Simulation summary

orthorhombic Ca7Cu17O24 in Pmm2, ion: O, by: vacancy, directions: 1; a learned potential (on structures that it relaxed and DFT didn't); O vacancy migration barrier along the lowest-energy path (machine-learning potential): 1.52 eV
monoclinic KLaMgWO6 in Pc, ion: O, by: vacancy, directions: 1; a learned potential (on structures that it relaxed and DFT didn't); O vacancy migration barrier along the lowest-energy path (machine-learning potential): 1.17 eV
monoclinic Ca2MgTeO6 in P2_1/c, ion: O, by: vacancy, directions: 1; a learned potential (on structures that it relaxed and DFT didn't); O vacancy migration barrier along the lowest-energy path (machine-learning potential): 1.80 eV
orthorhombic CaLuTiO4F in Pnma, ion: O, by: vacancy, directions: 1; a learned potential (on structures that it relaxed and DFT didn't); O vacancy migration barrier along the lowest-energy path (machine-learning potential): 0.55 eV
orthorhombic CsNdNb2O7 in Pmc2_1, ion: O, by: vacancy, directions: 1; a learned potential (on structures that it relaxed and DFT didn't); O vacancy migration barrier along the lowest-energy path (machine-learning potential): 1.04 eV
tetragonal CeNi2O4 in P4/nmm, ion: O, by: vacancy, directions: 1; a learned potential (on structures that it relaxed and DFT didn't); O vacancy migration barrier along the lowest-energy path (machine-learning potential): 0.41 eV
BaCeO3 in Pnma, ion: O, by: vacancy, directions: 1; a learned potential (on structures that it relaxed and DFT didn't); O vacancy migration barrier along the lowest-energy path (machine-learning potential): 0.46 eV
FeTi3TaO10 in Imma, ion: O, by: vacancy, directions: 1; a learned potential (on structures that it relaxed and DFT didn't) (remark: here with no correction for the supercell's size); O vacancy migration barrier along the lowest-energy path (machine-learning potential): 0.02 eV
π-YBO3, ion: O, by: vacancy, directions: 1; a learned potential (on structures that it relaxed and DFT didn't); O vacancy migration barrier along the lowest-energy path (machine-learning potential): 2.01 eV
trigonal CuZn2InO4 in P-3m1, ion: O, by: vacancy, directions: 1; a learned potential (on structures that it relaxed and DFT didn't); O vacancy migration barrier along the lowest-energy path (machine-learning potential): 1.26 eV
orthorhombic Na2Li2ZnTeO6 in Fddd, ion: O, by: vacancy, directions: 1; a learned potential (on structures that it relaxed and DFT didn't); O vacancy migration barrier along the lowest-energy path (machine-learning potential): 2.59 eV